DFT results

According to r²SCAN on HSE06 geometries, Cu substituting for Al in α-Al2O3 (R-3c) (charge +1, spin 1/2, about C1 symmetry, nucleus: Al with 6 O at 1.84 to 1.96 Å, 2.81 Å from the atom with the most spin) (remark: the isotropic part lacks core polarization) has an isotropic ²⁷Al HFCC of -7.38 MHz and an axial part b of the aluminum-27 hyperfine interaction (A∥ = A_iso + 2b) of 0.52 MHz.
According to PBEsol on HSE06 geometries, P substituting for N in 2H-AlN (charge +3, spin 1/2, about C1 symmetry, nucleus: Al with 3 N at 1.83 to 1.86 Å and 1 P at 2.49 Å, 2.49 Å from the atom with the most spin) (remark: a lower, rearranged state exists; the isotropic part lacks core polarization) has an isotropic ²⁷Al HFCC of 7.00 MHz and an axial part b of the aluminum-27 hyperfine interaction (A∥ = A_iso + 2b) of 5.86 MHz.